Simulation summary

formula; space group; system; theory; substitution energy [eV]
Sc5Si3; P63/mcm; Ta-for-Sc substitution (8-fold site), 1-in-30 replacement; PBEsol; 0.58